Calculated properties

Formula, Case, Functional, Remark, "log10 of the equilibrium fractional coverage of the molecular (non-dissociated) precursor state at 250 °C, ignoring its reactions"
a-TiO2 slab with 4.1 surface OH per nm², "tricarbonyl(trimethylenemethane)ruthenium adsorbed on a full inhibitor layer of ethanol (bound by EtOH + OH* → C2H5O* + H2O; 4.1 per nm²), surface cell area 1.46 nm², p = 10 Pa", transition-state theory on r²SCAN+rVV10, not checked against measurements; one patch of a glass that a learned potential made; with estimated vibrations, -7.7
a-SiO2 slab with 4.1 surface OH per nm², "tetrakis(dimethylamido)hafnium adsorbed on a full inhibitor layer of benzotriazole (bound by benzotriazole + OH* → C6H4N3* + H2O; 2.1 per nm²), surface cell area 1.45 nm², p = 10 Pa", transition-state theory on optB88-vdW//r²SCAN+rVV10, not checked against measurements; one patch of a glass that a learned potential made; the slab has a lower form; with estimated vibrations, -4.2